DFT results

r2SCAN+rVV10 predicts that cubic RbCrCl3 (Pm-3m) has an E_form of -1.85 eV per atom.
r²SCAN gives Y4Ir3 (I-43d) an E_form of -0.78 eV per atom.
GGA-PBE predicts that orthorhombic Ba2SiO3S (Cmc21) has an E_form of -2.60 eV per atom.
r2SCAN+U gives tetragonal CoO2 (I-42d) an E_form of -0.64 eV per atom.